Simulation summary

H/Si(100)-(2×1) (two H per dimer, one on each atom), one impact of a neutral 25 eV Ar atom, incident along the normal, on a line that passes 1.92 Å from Si 1.2 Å below the top and 0.14 Å from Si 2.5 Å below the top, slab at 0 K, depths below the host's highest atom, negative above it by r2SCAN molecular dynamics (remark: the slab is thin for this impact; one trajectory, not a mean) -> depth of the projectile (at 1.2 fs) -2.72 Å, depth of the projectile (at 7.1 fs) -2.07 Å, depth of the projectile (at 13 fs) -1.42 Å, depth of the projectile (at 19 fs) -0.77 Å, depth of the projectile (at 25.1 fs) -0.12 Å, depth of the projectile (at 31.7 fs) 0.52 Å